First-principles data

GeSi2O6 in C222, -1% biaxial strain in the (001) plane / PET-MAD-S 1.6 (machine-learned potential) / strain energy 1.111 meV per atom / average in-plane normal stress (+ tensile, − compressive) -1.217 GPa